First-principles data

Calculations on FGd2H2N (space group P-3m1, no. 164) with r2SCAN yield a calculated minimum direct energy gap of 2.41 eV. With r²SCANh, we obtain for KCaP (space group F-43m) a calculated minimum direct energy gap of 2.45 eV, a calculated density of 1.98 g/cm³ and a decomposition energy ΔE_d (compound minus competing phases) of 186 meV/atom. Calculations on BaF6Th (space group C2, no. 5) with r2SCAN yield a calculated minimum direct energy gap of 6.80 eV. With HSE06, we obtain for AuLiO2 (space group I4_122, no. 98) a calculated minimum direct energy gap of 3.24 eV. Calculations on B3BeLiN4 (space group P-6m2, no. 187) with r²SCANh yield a calculated minimum direct energy gap of 4.91 eV, a calculated density of 2.03 g/cm³ and a decomposition energy ΔE_d (compound minus competing phases) of 44 meV/atom. With HSE06, we obtain for HgCdSe2 (space group C2/c) a calculated minimum direct energy gap of 1.75 eV. Calculations on BaS4Tm2 (space group Pnma, no. 62) with HSE06 (remark: 4f levels left out) yield a calculated minimum direct energy gap of 2.62 eV. Calculations on CuF3Fr (space group C2/c, no. 15) with HSE06 yield a calculated minimum direct energy gap of 4.90 eV and a calculated density of 5.65 g/cm³. With HSE06, we obtain for Bi3Ir2RhTi3 (space group Imm2, no. 44) a calculated minimum direct energy gap of 1.54 eV. With HSE06, we obtain for INaO2Tl4 (space group C2/c, no. 15) a calculated minimum direct energy gap of 1.45 eV. With r²SCAN+rVV10, we obtain for TlNbO4 (space group I41md) a calculated minimum direct energy gap of 2.13 eV. With r²SCAN+U, we obtain for Li5Co2F12 (space group P312) a calculated minimum direct energy gap of 1.86 eV.